DFT (r2SCAN) run on amorphous InGaZnO₄ with a low mass density of 5.53 g cm⁻³, O atom (bonded to 1 In, 1 Ga and 1 Zn; 3.16 Å from the defect) at an O vacancy (charge +2; the missing O was bonded to 1 In, 2 Ga and 1 Zn; nearest metals Ga at 2.1 Å, Ga at 2.2 Å, In at 2.5 Å, Zn at 2.8 Å and Ga at 3.7 Å) (remark: such values missed their lab check; a learned potential made the glass) finished: quadrupole coupling C_Q of ¹⁷O = 5.45 MHz, field-gradient asymmetry η = 0.34